Calculated properties

## α-cristobalite SiO2(101) with 4.9 single Si-OH groups per nm², etch step (*O)3SiF + HF(g) + H2O(g) → (*O)2SiF2 + *OH + H2O(g) (HF breaking the Si-O back bond, with H2O as the proton's relay; biaxially strained by +4%), A = 1.76 nm² per surface cell
transition-state theory on rev-vdW-DF2//r2SCAN+rVV10 results
remark: r2SCAN+rVV10 missed its lab check on barriers
log10 of the rate constant (s⁻¹) from the adsorbed state at 25 °C: -6.6
log10 of the rate constant (s⁻¹) from the adsorbed state at 250 °C: 1.2
log10 of the rate constant (s⁻¹) from the adsorbed state at 600 °C: 5.3

## H/Ge(100)-(2×1) with H-Ge-Ge-H dimers, etch step (*Ge)2(*GeH)Ge(OCH3) + HCl(g) → (*Ge)2GeCl(OCH3) + *GeH2 (HCl breaking the Ge-Ge dimer bond), 1.28 nm² slab model
transition-state theory on HSE06-D3(BJ)//r2SCAN+rVV10 with a ωB97M-V cluster correction results
remark: r2SCAN+rVV10 missed its lab check on barriers; a proton is already shared or passed in the adsorbed state
log10 of the rate constant in s⁻¹ for reaction from the adsorbed state at 25 °C: -15.2
log10 of the rate constant in s⁻¹ for reaction from the adsorbed state at 250 °C: -2.9
log10 of the rate constant in s⁻¹ for reaction from the adsorbed state at 600 °C: 3.7

## otherwise clean (110)-oriented GaAs surface, reaction CH3* + H* → CH4(g) (recombinative desorption) at two top atoms that face each other across a trough (Ga-CH3 and As-H), lateral cell area of 1.35 nm²
transition-state theory on HSE06-D3(BJ)//r2SCAN+rVV10 results
remark: r2SCAN+rVV10 missed its lab check on barriers
log₁₀ of the first-order rate constant for barrier crossing at 400 °C, in s⁻¹: 4.0
log₁₀ of the first-order rate constant for barrier crossing at 550 °C, in s⁻¹: 5.6
log₁₀ of the first-order rate constant for barrier crossing at 700 °C, in s⁻¹: 6.7

## (0001) surface of β-Si3N4 with 6.0 OH nm⁻² and 6.0 NH nm⁻², etch step (*N)2(*NH)SiF + HF(g) + NH3(g) → (*N)2SiF2···*NH2 + NH3(g) (HF adding across the Si-N back bond (to *NH), with NH3 as the proton's relay), A = 1.50 nm² per surface cell
transition-state theory on HSE06-D3(BJ)//r2SCAN+rVV10 results
remark: r2SCAN+rVV10 missed its lab check on barriers; a lower path may exist; the surface is metastable, as it has a lower form
log10 of the rate constant (s⁻¹) from the adsorbed state at 25 °C: -15.5
log10 of the rate constant (s⁻¹) from the adsorbed state at 250 °C: -3.5
log10 of the rate constant (s⁻¹) from the adsorbed state at 600 °C: 3.0

## (110)-oriented GaP surface, otherwise free of adsorbates, reaction AsH2* → AsH* + H* (decomposition of an adsorbed fragment; the group's H moves to a surface P atom that is three or more bonds from its site, and its As atom bonds to a surface P atom that is three or more bonds from its site) at two bonded surface atoms (Ga-AsH2 and P-H), lateral cell size 1.25 nm²
transition-state theory on RPBE//r2SCAN+rVV10 results
remark: r2SCAN+rVV10 missed its lab check on barriers; the saddle may be that of another motion
base-10 logarithm of the rate constant in s⁻¹ for crossing the activation barrier at 400 °C: 2.0
base-10 logarithm of the rate constant in s⁻¹ for crossing the activation barrier at 550 °C: 4.0
base-10 logarithm of the rate constant in s⁻¹ for crossing the activation barrier at 700 °C: 5.4

## hydroxylated monoclinic HfO2(-111) with 2.3 terminal and 2.3 bridging OH/nm², reaction O-H* + O-Zr(OH)3* → (O)2Zr(OH)2* + H2O (condensation; following O-H* + ZrCl4 → O-ZrCl3* + HCl and then O-ZrCl3* + H2O → O-ZrCl2(OH)* + HCl and then O-ZrCl2(OH)* + H2O → O-ZrCl(OH)2* + HCl and then O-ZrCl(OH)2* + H2O → O-Zr(OH)3* + HCl; the grafted Zr is bonded to two O and one OH of the surface), lateral cell area of 1.31 nm²
transition-state theory on rev-vdW-DF2//r2SCAN+rVV10 results
remark: not checked against measurements; the products lie above the transition state
log₁₀ of the first-order rate constant for barrier crossing at 100 °C, in s⁻¹: 1.1
log₁₀ of the first-order rate constant for barrier crossing at 200 °C, in s⁻¹: 3.3
log₁₀ of the first-order rate constant for barrier crossing at 300 °C, in s⁻¹: 4.7
log₁₀ of the first-order rate constant for barrier crossing at 400 °C, in s⁻¹: 5.7

## (2×1)-reconstructed Si(100) carrying one F on every dimer atom, etch step (*Si)GeF3 → *SiF + GeF2(g) (GeF2 leaving; once the site has reacted with 2 F2; Ge in place of the reacting Si atom), A = 1.18 nm² per surface cell
transition-state theory on HSE06-D3(BJ)//r2SCAN+rVV10 results
remark: r2SCAN+rVV10 missed its lab check on barriers
log10 of the barrier-crossing rate constant in s⁻¹ at 25 °C: -7.0
log10 of the barrier-crossing rate constant in s⁻¹ at 250 °C: 1.6
log10 of the barrier-crossing rate constant in s⁻¹ at 600 °C: 6.2

## F-terminated bixbyite In2O3(111) (3.4 F nm⁻²), ligand transfer F* + Al(CH3)3 → CH3* + AlF(CH3)2, which hands CH3 to a top In atom (originally bonded to 3 O and 3 F; already with 2 CH3 in place of as many F; already 2.7 Å from its original site), A = 1.78 nm² per surface cell
transition-state theory on rev-vdW-DF2//r2SCAN+rVV10 results
remark: r2SCAN+rVV10 missed its lab check on barriers; a higher saddle may lie on the way; the products lie above the transition state; the reagent may bind far more strongly at the surface's O
log10 of the rate constant (s⁻¹) from the adsorbed state at 150 °C: 5.3
log10 of the rate constant (s⁻¹) from the adsorbed state at 250 °C: 6.8
log10 of the rate constant (s⁻¹) from the adsorbed state at 350 °C: 7.8